With PBEsol+SOC, we obtain for FeAlLa<sub>2</sub>O<sub>6</sub> (space group Fm-3m) (1 + 1 superlattice) (remark: doubtful: the run may have ended in a false, metastable or unconverged electronic or spin state) a net magnetic moment μ of 0.34 μB per atom.